Formula	Space group	Method	Total (electronic + ionic) dielectric constant
triclinic (C4H5O2N3)(NH3)	P1	HSE06+D3	4.4